Simulation summary

| compound | system | method | remark | quadrupole coupling C_Q of ¹⁷O [MHz] |
|---|---|---|---|---|
| a-InGaZnO₄ | O atom (bonded to 1 In and 2 Ga; 3.46 Å from the defect) at interstitial H (charge -1; as H on metal; nearest metals Zn at 1.7 Å, Ga at 1.9 Å, In at 3.0 Å, In at 3.3 Å and Zn at 3.4 Å) | LAK on r2SCAN geometries | such values missed their lab check; a learned potential made the glass; usually not the lowest form at this charge | 4.34 |